Calculated properties

r²SCAN run on LiCdPSe4 (I-4), (100) surface, 6.2 Å film finished: ionization energy = 6.24 eV
HSE run on orthorhombic Sc3CP (Cmcm, No. 63), substitutional sulfur on the carbon site, 1-in-6 replacement (remark: doubtful: it includes the strain energy of another functional's geometry) finished: substitution energy = -2.42 eV